Simulation summary

Calculations on a Ni-on-Ga substitution (Ni_Ga) in beta-Ga2O3 (octahedral Ga site, charge -1, 2 unpaired electrons, no free-carrier scattering, 1e20 defects/cm³, axes b < c < a) with r²SCAN + T-matrix and Boltzmann transport (remark: this method missed its lab check on dopants that give free carriers; the defect's scattering is probably a little low; leaves out scattering by the defect's spin or reorientation) yield a lattice thermal conductivity along the a axis at 300 K of 14.0 W/mK, a lattice thermal conductivity along the b axis at 300 K of 22.5 W/mK and a lattice thermal conductivity perpendicular to the ab plane at 300 K of 18.1 W/mK.

With ωB97M-V//ωB97X-D3(BJ), we obtain for the gas-phase dissociative electron attachment e⁻ + SbCl2(NMe2) → SbCl(NMe2)⁻ + Cl (remark: not checked against measurements) a reaction threshold energy from thermochemistry at 0 K of 1.92 eV.

With r2SCAN meta-GGA, we obtain for a Zn atom (bonded to 4 O; to 5 O without the defect; 2.82 Å from the defect) at interstitial H (charge -1; as a hydroxyl; nearest metals Ga at 2.5 Å, Zn at 2.6 Å, Zn at 2.7 Å, In at 2.7 Å and Zn at 2.8 Å) in a-InGaZnO4 (cooling rate 270 K/ps) (remark: not checked against measurements; a learned potential made the glass; it may ionize in a larger cell; metals trap two of the electrons, and in HSE06 such forms are almost never as stable as charge +1; includes a lasting rearrangement of the glass; without the cell's charged background, about 0.2 eV higher per unit of positive charge; with the core hole its sign may differ) an initial-state Zn 1s core-level shift (CLS) from the mean Zn binding energy in the defect-free film of 0.00 eV and a Zn 1s binding energy shift in the initial-state approximation, relative to the same atom without the defect of 0.35 eV.

With ωB97X-D3(BJ), we obtain for gaseous SiF(NMe2)3 (name: tris(dimethylamino)fluorosilane) a silicon–fluorine distance of 1.614 Å, a center–ligand internuclear distance R(Si–N) of 1.702 Å, a F–Si–N angle of 107 degrees and a θ(N–Si–N) of 112 degrees.

With HSE06 on r²SCAN geometries, we obtain for a Ga atom (neighbours O at 1.82, 1.83 and 1.85 Å; nearest metal Ga at 2.91 Å; 1.92 Å from the defect) with the most spin in its sphere at an O vacancy (charge +1; the missing O was bonded to 2 Ga and 1 Zn; nearest metals Ga at 1.6 Å, Ga at 1.9 Å, Zn at 2.1 Å, Zn at 3.8 Å and Ga at 3.8 Å) in amorphous In-Ga-Zn-O (In:Ga:Zn = 1:3:2) (remark: a learned potential made the glass; this form is never the stable one in HSE06) a Ns↑ − Ns↓ in the atom's PAW sphere of 0.061 electrons, an atomic p spin population (PAW sphere) of 0.089 electrons and a d contribution to the atomic spin moment inside the PAW sphere of 0.015 electrons.

With rev-vdW-DF2, we obtain for a 2-atom W cluster on monolayer MoTe2 (lowest form found, unreacted with the surface) (remark: the same calculation in r2SCAN+rVV10 missed its lab check; an atom lies within the surface; includes the cost of raising sunken adatoms to the surface; rests on an intact structure that is metastable against reacting with the surface) an Eb/n relative to isolated adatoms (positive = attractive) of -1.74 eV and a reaction energy for cluster(N) → cluster(N−1) + isolated adatom, all adsorbed of -3.48 eV.

With r2SCAN meta-GGA, we obtain for an Au-on-Hf substitution (Au_Hf) in monoclinic HfO2 (net spin moment: 0 μB for charge +1, 1 μB for charge 0, metastable defect configuration for charge 0) (remark: one charge is never the lowest (negative U); the host also self-traps holes; such energies were too low in their lab check) a vertical hole photoionization energy of the defect in charge state +1 of 2.23 eV.

With rev-vdW-DF2, we obtain for H2S adsorbate on the clean (110) surface of molybdenum (associative (non-dissociative) adsorption at 0.89 nm⁻²) (remark: the same calculation in r2SCAN+rVV10 missed its lab check; at best metastable, as a reacted form is lower in r2SCAN+rVV10) an E_ads (negative for stable adsorption) of -1.22 eV.

With CCSD(T)//ωB97X-D3(BJ), we obtain for the appearance of Br⁺ from gaseous CFClBrI under electron impact (co-products: CFClI + 2 e⁻) a reaction threshold energy from thermochemistry at 0 K of 14.14 eV.

With rev-vdW-DF2, we obtain for the reaction RuO2* → RuO* + O* on Ru(10-11) (remark: this method missed its lab check) a forward activation barrier from the adsorbed reactant of 0.71 eV and an ETS − E(gas-phase reactant) of -5.55 eV.

Calculations on a parallel heterobilayer of HfS2 on ZrS2 with AbC BcA stacking (site letters run upward, cations lowercase and anions uppercase, layers constrained to equal in-plane lattice constants) with optB86b-vdW (remark: not checked against measurements) yield a valence band maximum with respect to the top-surface vacuum level of -6.479 eV and a conduction band minimum relative to the top vacuum level of -5.519 eV.

With r2SCAN meta-GGA, we obtain for an O atom (bonded to 4 In; 2.78 Å from the defect) at interstitial H (charge -1; as H on metal; nearest metals Ga at 1.7 Å, In at 1.8 Å, Zn at 2.7 Å, In at 3.2 Å and In at 3.3 Å) in amorphous In-Ga-Zn-O (In:Ga:Zn = 3:1:1) (remark: such values missed their lab check; a learned potential made the glass; usually not the lowest form at this charge) a ¹⁷O C_Q of -3.37 MHz and a ηQ of 0.80.